Ag8Cu8Zn7ZrSn8Se32 (space group I-4) | r²SCAN+rVV10 | ΔEf: -0.4 eV atom⁻¹
ZnCu2GeTeSe3 (space group P1) | r²SCAN+rVV10 | ΔEf: -0.4 eV atom⁻¹
MoSc3N4 (space group P2/c) | r²SCANh | ΔEf: -1.8 eV atom⁻¹
Ag16Zn8MoSi7O32 (space group P1) | r²SCANh | ΔEf: -1.6 eV atom⁻¹
Li4CoSbO6 (space group C2) | r²SCAN+U | ΔEf: -2.0 eV atom⁻¹
CuTb2Ge3 (space group Fmmm) | r²SCAN | ΔEf: -0.8 eV atom⁻¹
Ti2Ge (space group I4/mmm) | r²SCAN | ΔEf: -0.6 eV atom⁻¹
In32AuHg7Se24 (space group P1) | r²SCAN+rVV10 | ΔEf: -0.4 eV atom⁻¹